Simulation summary

With r²SCAN, we obtain for fcc Ir symmetric tilt Σ5 (210)/[001] GB with S solute (solute replacing Ir at 0.6 Å from the GB plane, coverage of 1 atom per 0.83 nm²) (remark: this method missed its lab check; the solute relaxes over 1 Å off that site) a segregation energy ΔE_seg from a bulk Ir substitutional site (negative if bound) of -1.52 eV.